Calculated properties

When In2GaN3 (Cmc2_1) is calculated with DFT (r2SCAN), the net magnetization is 0.0 μB/atom.